Simulation summary

Compound, Symmetry, System, Method, Remark, Result
WV2IrO8, Imm2, -, GGA-PBEsol, -, volume 10.3 Å³/atom
ZrCo4Au, F-43m, "Al_Co, 1-in-16 replacement", r²SCAN, -, density of states within about 0.4 eV of the Fermi level 0.871 states/eV per atom; spin polarisation near the Fermi level -51.64 %; largest spin moment on one atom 1.849 μB
BaIr2GaSn(100) surface, P4/nmm, 4.4 Å thick film, r2SCAN+SOC, doubtful, density of states within about 0.2 eV of the Fermi level 0.453 states/eV per atom
Ba3Ga2Ge2(010) surface, Immm, 12.4 Å thick film, HSEsol, -, calculated band gap 0.00 eV